Ba3Fe2IrO9 (P63mc, no. 186)
functional: r2SCAN+U
bulk modulus: 126 GPa

ordered Sr0.5Ca0.5Te2 (P4/nbm, no. 125)
functional: r2SCAN + spin-orbit coupling
valence spin splitting: 0.00 meV
valence spin splitting coefficient α: 0.00 eV Å
conduction spin splitting: 0.00 meV
conduction spin splitting coefficient α: 0.00 eV Å

Sr2Rh5Ga4 (Fmmm, no. 69)
functional: r2SCAN
remark: metallic, and in good metals electrons carry most of the heat
bulk over shear modulus: 2.38
longitudinal sound speed: 4.62 km/s
transverse sound speed: 2.39 km/s
mean sound speed: 2.68 km/s
Debye temperature: 299 K
minimum lattice thermal conductivity: 0.74 W/(m K)

Ta5Ga2As (Fmmm)
functional: r2SCAN
field gradient Vzz (As): 11.0 ×10²¹ V/m²
field gradient's asymmetry (As): 0.56
quadrupole coupling size (As): 82.9 MHz
highest NQR line (As): 43.6 MHz

Ba3InPu2O9 (P1)
functional: r2SCAN+U
energy of formation: -3.05 eV/atom

CaHPO4 (calcium hydrogen phosphate) (P1, no. 1)
functional: r2SCAN
mean electron mass: 0.54 m_e

CuOsCl6 (C2/m, no. 12)
functional: HSE06
calculated band gap: 1.76 eV

Ti6Pd5Au (Immm)
functional: r2SCAN
plasma frequency: 4.62 eV
rms Fermi velocity: 4.08 ×10⁵ m/s
resistivity times mean free path: 9.92 ×10⁻¹⁶ Ω m²
lowest plasma frequency: 4.18 eV
highest plasma frequency: 5.23 eV
resistivity times mean free path along best axis: 8.06 ×10⁻¹⁶ Ω m²

C3H7N3O3S (P21/c, no. 14)
functional: r2SCAN+rVV10 shifted to the HSE06 gap
refractive index at 589 nm (along b): 1.57
refractive index at 589 nm (at 17° from a): 1.62
refractive index at 589 nm (at 21° from c): 1.67

Na6SbO5I (F-43m)
functional: HSE06
calculated least direct gap: 2.96 eV
calculated band gap with spin-orbit coupling: 2.90 eV
calculated least direct gap with spin-orbit coupling: 2.93 eV

Hf3RhN (Cmcm, no. 63)
functional: r2SCAN
field gradient Vzz (Rh): 13.4 ×10²¹ V/m²
field gradient's asymmetry (Rh): 0.52
field gradient Vzz (N): -0.51 ×10²¹ V/m²
field gradient's asymmetry (N): 0.08
quadrupole coupling size (N): 0.251 MHz
highest NQR line (N): 0.193 MHz

MgIr2Si (Cmcm, no. 63)
functional: r2SCAN
mean interband ε2 from 800 to 2500 nm: 25

ordered YIn0.8Al0.2 (P4/mmm, no. 123)
functional: r2SCAN
shear modulus: 24.2 GPa
Young's modulus: 64.4 GPa
Poisson ratio: 0.33
density: 5.98 g/cm³
hydrostatic bulk modulus: 62.4 GPa
universal anisotropy index: 7.0

CdC2O2N2H6I2 (P-1, no. 2)
functional: r2SCAN+rVV10
hole mass (along a): 0.31 m_e

C14H14CdN4S2 (P21/c, no. 14)
functional: r2SCAN+rVV10
distance to the next valence band: 0.07 eV

YCoZn (Amm2, no. 38)
functional: r2SCAN
nearest neighbours (Co–Zn): 2.53 Å
nearest neighbours (Y–Co): 2.82 Å

Nb6AlSb (Pm-3, no. 200)
functional: r2SCAN
permittivity at 633 nm (ε1): 2.1
permittivity at 633 nm (ε2): 28

Sr2Zn2In (Cmmm, no. 65)
functional: r2SCAN
width of hyperbolic range: 0.00 eV
mean interband ε2 from 800 to 2500 nm: 34

Mg14CuSb (P-6m2, no. 187)
functional: r2SCAN
resistivity times mean free path along worst axis: 19.2 ×10⁻¹⁶ Ω m²

CaV2As2 (I4/mmm, no. 139)
functional: r2SCAN
net moment: 0.00 μB/atom

ErSi (erbium monosilicide) (Pnma, no. 62)
functional: r2SCAN
permittivity at 633 nm (ε1): 7.5
permittivity at 633 nm (ε2): 13

TaOBrCl2 (C2/m, no. 12)
functional: r2SCAN+rVV10
quadrupole coupling size (O): 0.382 MHz
highest NQR line (O): 0.108 MHz
field gradient Vzz (Br): 17.6 ×10²¹ V/m²
field gradient's asymmetry (Br): 0.63
quadrupole coupling size (Br): 131 MHz
highest NQR line (Br): 69.9 MHz

Fr2LiYbI6 (Fm-3m, no. 225)
functional: HSE06
calculated least direct gap: 1.29 eV

VNiRuGe (I-4m2, no. 119)
functional: r2SCAN
interband ε2 (0.5 eV): 48
interband ε2 (0.75 eV): 54
interband ε2 (1 eV): 38
interband ε2 (1.25 eV): 42
interband ε2 (1.5 eV): 31
interband ε2 (2 eV): 30